Task: estimate the hybrid DFT (HSE06) result for interstitial O in amorphous InGaZnO4 of low density (5.24 g/cm³) (at a site where it rests at charge 0 as a peroxide ion, with O bonded to Ga at 1.89 Å, Zn at 2.11 Å, and O bonded to Ga at 1.93 Å, Zn at 2.18 Å) (remark: a learned potential made the glass; not checked against measurements, and a related check on crystals missed; a single hole may be bound too weakly; one site in one model; a lower form of another sort isn't counted).
Answer: effective correlation energy U_eff -1.67 eV

Task: estimate the r2SCAN+rVV10 result for the reaction Si(nBu)(OH)3 → Si(nBu)(OH)2* + OH* (Si(nBu)(OH)3 = butyltrihydroxysilane) on clean Cu(111) (0.88 nm² cell) (remark: this method missed its lab check on barriers; crowded by its periodic images).
Answer: activation energy from the adsorbed state 1.28 eV